A Fe–N defect pair (Fe_Ga–N_i) in wurtzite GaN (P63mc) (μ_tot(q = 0) = 4 μB, μ_tot(q = -1) = 3 μB) was studied in HSE06 + one-dimensional multiphonon theory (remark: such values missed their lab check badly, and real capture can be far faster), where its electron capture cross section by direct multiphonon emission at room temperature for the defect in charge state 0 equals 2e-16 cm², its electron capture cross section by direct multiphonon emission at 150 K for the defect in charge state 0 equals 2.7e-16 cm², its electron capture cross section by direct multiphonon emission at 450 K for the defect in charge state 0 equals 1.6e-16 cm², its electron capture coefficient C_n at room temperature by direct multiphonon capture, initial charge state 0 equals 5.2e-09 cm³/s and its activation energy of the electron capture cross-section near 300 K, charge state 0 equals -0.01 eV.
Within HISS + one-dimensional multiphonon theory with HSE06 coupling, a Pt dopant on a Zn site in B4 ZnO (net magnetization 0 μB (q = 0), 1 μB (q = -1), metastable geometry for q = 0) (remark: such values missed their lab check badly, and real capture can be far faster) is found to have an electron capture cross section by direct multiphonon emission at room temperature for the defect in charge state 0 of 2.1e-14 cm².
Within HSE06 + one-dimensional multiphonon theory, a substitutional Ir impurity in c-Si (μ_tot(q = +1) = 0 μB, μ_tot(q = 0) = 1 μB) (remark: other routes probably dominate; such values missed their lab check badly, and real capture can be far faster) is found to have a hole capture cross section by direct multiphonon emission at room temperature for the defect in charge state 0 of 1.3e-20 cm², a hole capture cross section by direct multiphonon emission at 150 K for the defect in charge state 0 of 2.9e-23 cm², a hole capture cross section by direct multiphonon emission at 450 K for the defect in charge state 0 of 4.3e-19 cm², a direct multiphonon rate coefficient for hole capture at room temperature into the defect with initial charge q = 0 of 2e-13 cm³/s and an activation energy of the hole capture cross section near 300 K for charge state 0 of 0.23 eV.
Within HSE06 + one-dimensional multiphonon theory, a H–O defect pair (H_i–O_i) in bixbyite In2O3 (net magnetization 1 μB (q = +2), 0 μB (q = +1), metastable geometry for q = +2) (remark: the pair isn't bound at some charges; the host also self-traps holes; from an extrapolated curve; the repulsion is overstated; such values missed their lab check badly, and real capture can be far faster) is found to have a hole capture cross section by direct multiphonon emission at room temperature for the defect in charge state +1 of 1.2e-24 cm², a hole capture cross section by direct multiphonon emission at 450 K for the defect in charge state +1 of 8.8e-23 cm² and a direct multiphonon rate coefficient for hole capture at room temperature into the defect with initial charge q = +1 of 6.4e-18 cm³/s.
Within HISS + one-dimensional multiphonon theory with HSE06 coupling, an Au dopant on a Ga site in beta-Ga2O3 (Ga site type: 6 × O at mean 2.00 Å, spin polarization 1 μB at q = +1 and 0 μB at q = 0) (remark: the host also self-traps holes; depends on where the coupling is taken; such values missed their lab check badly, and real capture can be far faster) is found to have a hole capture cross section by direct multiphonon emission at room temperature for the defect in charge state 0 of 9.8e-19 cm².
A Mg–C defect pair (Mg_Si–C_i) in 4H-SiC (Si k-site, spin moment 1 μB at q = +1, 0 μB at q = 0, not the ground-state structure at q = 0 but a metastable one) was studied in HISS + one-dimensional multiphonon theory with HSE06 coupling (remark: it has rearranged away from the named sites; such values missed their lab check badly, and real capture can be far faster), where its hole capture cross section by direct multiphonon emission at room temperature for the defect in charge state 0 equals 1.3e-16 cm².
Within DD-r²SCAN + one-dimensional multiphonon theory with HSE06 coupling, a Nb dopant on a Cd site in zincblende CdTe (F-43m) (μ_tot(q = +2) = 1 μB, μ_tot(q = +1) = 2 μB) (remark: other routes probably dominate; depends on where the coupling is taken; such values missed their lab check badly, and real capture can be far faster) is found to have a hole capture cross section by direct multiphonon emission at room temperature for the defect in charge state +1 of 3.5e-22 cm².
An Au dopant on a Zr site in monoclinic ZrO2 (net magnetization 1 μB (q = -2), 0 μB (q = -3), metastable geometry for q = -2) was studied in r²SCAN + one-dimensional multiphonon theory with HSE06 coupling (remark: it has rearranged away from the named sites; one vibration describes it poorly; other routes probably dominate; such values missed their lab check badly, and real capture can be far faster), where its electron capture cross section by direct multiphonon emission at room temperature for the defect in charge state -2 equals 8.8e-22 cm².
Within HISS + one-dimensional multiphonon theory with HSE06 coupling, a B–C defect pair (B_Si–C_Si) in β-Si3N4 (P63/m) (net magnetization 1 μB (q = 0), 0 μB (q = -1), metastable geometry for q = 0) (remark: the pair isn't bound at some charges; from an extrapolated curve; near or past the s-wave limit, so it only shows fast capture; such values missed their lab check badly, and real capture can be far faster) is found to have a hole capture cross section by direct multiphonon emission at room temperature for the defect in charge state -1 of 1.7e-13 cm².
A Sn–O defect pair (Sn_In–O_i) in InGaZnO4 (P2/m) (ordered cation arrangement, at the In site with 6 O nearest neighbours, mean distance 2.19 Å, net magnetization 1 μB in charge state 0 and 0 μB in charge state -1) was studied in DD-r²SCAN + one-dimensional multiphonon theory with HSE06 coupling (remark: one charge is never the lowest (negative U); it has rearranged away from the named sites; the pair isn't bound at some charges; the carrier changes its orbital on the way; one vibration describes it poorly; such values missed their lab check badly, and real capture can be far faster), where its electron capture cross section by direct multiphonon emission at room temperature for the defect in charge state 0 equals 9.7e-20 cm².
S on C's site next to a vacancy of C in C (Fd-3m) (net spin 1 μB at charge -1 and 0 μB at charge -2) was studied in HSE06 + one-dimensional multiphonon theory (remark: other routes probably dominate; such values missed their lab check badly, and real capture can be far faster), where its electron capture cross section by direct multiphonon emission at room temperature for the defect in charge state -1 equals 1.8e-20 cm², its electron capture cross section by direct multiphonon emission at 150 K for the defect in charge state -1 equals 1.7e-21 cm², its electron capture cross section by direct multiphonon emission at 450 K for the defect in charge state -1 equals 6.4e-20 cm², its electron capture coefficient C_n at room temperature by direct multiphonon capture, initial charge state -1 equals 3e-13 cm³/s and its activation energy of the electron capture cross-section near 300 K, charge state -1 equals 0.08 eV.
A Mg–Li defect pair (Mg_Si–Li_i) in alpha-quartz SiO2 (net magnetization 1 μB (q = +2), 2 μB (q = +1), metastable geometry for q = +1) was studied in DD-r²SCAN + one-dimensional multiphonon theory with HSE06 coupling (remark: it has rearranged away from the named sites; the same atoms are lower as another defect; a lower electronic state was found; one vibration describes it poorly; the carrier changes its orbital on the way; from an extrapolated curve; other routes probably dominate; such values missed their lab check badly, and real capture can be far faster), where its electron capture cross section by direct multiphonon emission at room temperature for the defect in charge state +2 equals 3.5e-18 cm².